DFT results

Within PBEsol, Zn3In2Se6 (space group R3) (+1.5% uniaxial strain along [11-20]) is found to have a calculated electronic band gap of 0.81 eV.

CoCu15 (space group P-6m2) was studied in PBEsol, where its calculated electronic band gap equals 0.00 eV.

In3Ga2P2As3 (space group Cm) was studied in r2SCAN, where its calculated electronic band gap equals 0.63 eV.

NaHCl2 (space group Pnnm) (+3% uniaxial strain along [010]) was studied in GW (G0W0@PBEsol), where its calculated electronic band gap equals 8.24 eV.

Pt5Pu (space group R3m) was studied in PBEsol+SOC, where its calculated electronic band gap equals 0.00 eV.

CdCl6MnNa2 (space group R3) was studied in rMS-RPBEl, where its calculated electronic band gap equals 2.55 eV.

Experimentally, TaN (NaCl type, Fm-3m) at ambient pressure has a band gap of 0 eV (a metal, no gap). delta-tantalum mononitride (space group Fm-3m) (at 2.5 GPa) was studied in PBEsol, where its calculated electronic band gap equals 0.00 eV.

AlB5N4P2 (space group R3) (-1% biaxial strain in the (0001) plane) was studied in PBE0, where its calculated electronic band gap equals 3.88 eV.

Within EV93, CrCu4 (space group I4/m) is found to have a calculated electronic band gap of 0.00 eV.

Within PBEsol, AuCdKS2 (space group P2/c) is found to have a calculated electronic band gap of 1.93 eV.

Ni3Si2Ti (space group C2/m) was studied in HSE06, where its calculated electronic band gap equals 0.00 eV.

Within r2SCAN, Cu6Ge2InY6 (space group C2/m) (at 5 GPa) is found to have a calculated electronic band gap of 0.00 eV.